DFT results

[DFT-PBEsol] TaNb2C3 (Immm): average distance between Nb and its 6 nearest neighbours = 2.228 Å
[PBE+D3(BJ)] Nb5W3Se8S8 (P1): average distance between Nb and its 6 nearest neighbours = 2.520 Å
[DFT-PBE] TaNbBi2 (Pc): average distance between Nb and its 6 nearest neighbours = 2.890 Å, average distance between Ta and its 6 nearest neighbours = 2.889 Å
[DFT-r2SCAN] NbVSn2O8 (Immm): average distance between Nb and its 6 nearest neighbours = 1.991 Å
[DFT-PBE] Ti2NbVO8 (C222): average distance between Nb and its 6 nearest neighbours = 1.990 Å
[DFT-PBEsol] TiNbO4 (Pc): average distance between Nb and its 6 nearest neighbours = 2.006 Å
[DFT-PBE] Nb2SbO7F (Amm2): average distance between Nb and its 6 nearest neighbours = 2.014 Å
[DFT-PBEsol] Li2TaNbO6 (C2): average distance between Nb and its 6 nearest neighbours = 1.986 Å, average distance between Ta and its 6 nearest neighbours = 1.989 Å